| Crystal | Theory | Remark | Segregation energy from the same defect in bulk WSi2 (negative if bound) [eV] |
|---|---|---|---|
| diffusion of the pair of substitutional As and a vacancy on Si sites along the (211) twin boundary in C11b WSi2 | RPBE | not checked against measurements | -0.76 |